Calculated properties

Calculations on a slab model of the orthorhombic Pca21 Hf0.5Zr0.5O2 (111) surface (free-standing, 5 cation layers) (c-axis polarization, alternating hafnium and zirconium planes, HF uptake of 4 per 45 Å² per side) with PBEsol on r2SCAN+rVV10 geometries (remark: not checked against measurements) yield a parent-crystal ΔE vs. bulk monoclinic (P21/c) of 55.2 meV per cation.
Calculations on an O atom (bonded to 1 Ga and 3 Zn; 3.62 Å from the defect) at interstitial H (charge +1; as a hydroxyl; nearest metals In at 2.4 Å, In at 2.7 Å, Zn at 2.8 Å, Ga at 2.8 Å and In at 2.9 Å) in InGaZnO4 in the amorphous phase with LAK on r2SCAN geometries (remark: such values missed their lab check; a learned potential made the glass) yield a nuclear quadrupole coupling constant C_Q of ¹⁷O of -2.37 MHz.
With PBEsol, we obtain for a single Rh adatom at an A step (with a square microfacet), with Co in every second site of its edge, of Rh(111) (remark: the added element's arrangement is assumed) a closest Rh contact distance at the base of the step of 2.49 Å, a Bader charge at the step's foot of -0.06 e and a size of the Hirshfeld local spin moment at the step foot of 0.33 Bohr magnetons.
Calculations on the exchange reaction TiI4(g) + Al(C2H5)3(g) → Ti(C2H5)I3(g) + Al(C2H5)2I(g) with ωB97X-D3(BJ) yield an entropy of the singlet transition state for step 1 of 2 relative to the separated reactants at 298 K and 1 bar of -192.0 J/(mol K) and a ZPE correction to the TS enthalpy relative to the isolated reactants (singlet surface, step 1 of 2) of 4.4 kJ/mol.